Crystal & Case & Method & Remark & Result \\
\hline
amorphous SiO2 with 4.1 OH per nm² & surface O atom (bonded to Si, and to Zr of the adsorbate; accepting 2 H bonds from O; 0.4 Å below the adsorbate-free surface's top heavy atom; one of 2 alike) beside reacted Zr(NMe2)4 (turned into C8H26N4Zr (with H2 from the slab, on O)), coverage 0.69 per nm² & r²SCAN ΔSCF on r²SCAN+rVV10 geometries & its lab check passed, but had no case like this; one small patch, and a learned potential made the glass; the surface is metastable, as it has a lower form; other products may be lower & core-level O 1s binding energy (from the vacuum level of the adsorbate-free surface, calibrated to one measured line) 536.03 eV; core-level O 1s binding-energy shift (relative to the substrate's own line) -2.17 eV; initial-state part of the O 1s shift (relative to the substrate's own line) -1.43 eV; final-state (screening) part of the O 1s shift (relative to the substrate's own line) -0.74 eV \\
hydroxylated m-HfO2(-111) slab with 2.3 singly coordinated and 2.3 bridge-bonded OH groups per nm² of surface & surface O atom (bonded to Hf, and to Hf of the adsorbate; 0.1 Å above the adsorbate-free surface's top heavy atom) beside the adsorbed product of the step O-H* + O-HfCl3* → (O)2HfCl2* + HCl (earlier: HfCl4 binds at O-H and loses Cl as HCl), surface coverage 0.76 nm⁻² & PBEsol ΔSCF on r²SCAN+rVV10 geometries & its lab check passed, but had no case like this; the product may have lower forms & core-level O 1s binding energy (from the vacuum level of the adsorbate-free surface, calibrated to one measured line) 535.20 eV; core-level O 1s binding-energy shift (relative to the substrate's own line) -0.14 eV \\